Simulation summary

aluminum nitride in P6_3mc, ordered alloy with Te substituting for 1 of 8 N atoms, hexagonal wurtzite, P3m1-symmetric Al8N7Te cell with no net charge, stretched along [0001], free of lateral and shear stress by r2SCAN (remark: the structure may change to another form before the highest stress) -> [2-1-10] lateral strain at a longitudinal tensile strain of 19.6% -1.6 %, [2-1-10] lateral strain at a longitudinal tensile strain of 20% -1.6 %, [2-1-10] lateral strain at a longitudinal tensile strain of 20.6% -1.6 %, [2-1-10] lateral strain at a longitudinal tensile strain of 21.2% -1.6 %, [2-1-10] lateral strain at a longitudinal tensile strain of 22.5% -1.6 %
ruthenium in P6_3/mmc, ordered alloy with Sb substituting for 1 of 16 Ru atoms, P-6m2 Ru15Sb cell, zero net charge, [0001] tensile loading, transverse and shear stresses relaxed by r2SCAN (remark: run without spin, though a magnetic state lies lower at the highest stress) -> [2-1-10] lateral strain at a longitudinal tensile strain of 1% -0.2 %, [2-1-10] lateral strain at a longitudinal tensile strain of 2.5% -0.6 %, [2-1-10] lateral strain at a longitudinal tensile strain of 5% -1.0 %, [2-1-10] lateral strain at a longitudinal tensile strain of 7.5% -1.5 %, [2-1-10] lateral strain at a longitudinal tensile strain of 8.8% -1.7 %, [2-1-10] lateral strain at a longitudinal tensile strain of 10% -1.9 %